compound	symmetry	system	experiment	functional	remark	result
orthorhombic Ti3TaCo4Cu4	Pmm2	-	-	MACE-MPA-0 (machine-learned potential)	-	formation energy -0.1 eV/atom
orthorhombic Rh5Cu2	Immm	uniaxial strain ∥ [001]: -1.2%	-	HSE06	-	density of states within about 0.2 eV of the Fermi level 0.784 states/eV per atom; energy relative to the unstrained cell 1.671 meV/atom; uniaxial stress, positive in tension -3.430 GPa
hexagonal VCu3	P6_3/mmc	-	-	PBEsol	not the ground state	bulk modulus 164 GPa
monoclinic CsK2TlCl4	P2/m	biaxially strained by +1.5% in the (010) plane	-	PBEsol	-	onset of strong absorption (10 per μm) 4.444 eV; reflectance at 589 nm 8.737 %; refractive index at 589 nm 1.839; extinction coefficient at 589 nm 0.000; refractive index at 193 nm 1.619; extinction coefficient at 193 nm 0.704
tetragonal triuranium silicide	I4/mmm	initial space group Fmmm, No. 69	U3Si (D0c type, I4/mcm): Young's modulus 153.96 GPa	PBEsol	-	density of states within about 0.2 eV of the Fermi level 2.083 states/eV per atom; shear modulus (Hill average) 104.0 GPa; Young's modulus (Hill average) 256.9 GPa; elastic constant C11 361.8 GPa; elastic constant C12 38.66 GPa; elastic constant C13 93.82 GPa
monoclinic PdGeS2Se	C2/m	biaxially strained by +0.75% in the (010) plane	-	r2SCAN+rVV10	-	mean electron effective mass 0.41 m_e
triclinic La3NdTe4Cl4	P-1	-	-	PET-OMat-S (machine-learned potential)	-	volume 28 Å³/atom
monoclinic NbSTe	Cm	under an applied pressure of 6 GPa	-	HSE06	-	computed band gap 0.0 eV
perovskite ScVO3	-	uniaxial strain ∥ [010]: +0.5%	-	r2SCAN+D3(BJ)-ATM	-	net magnetic moment 0.4 μB/atom
trigonal TiSnPtS6	P-31c	constrained to the HfSnPtS6 lattice	-	sX-LDA	-	computed smallest direct gap 1.431 eV
cubic Ti6AuIn	Pm-3	under an applied pressure of 1.5 GPa	-	PBEsol	-	volume 16 Å³/atom
tetragonal MgY2Se4	I-4	-	-	PBEsol0	-	computed band gap 3.9 eV